Calculated properties

C₇H₇ClN₂S (#2) by r2SCAN+rVV10 → mean electron effective mass 5.30 m_e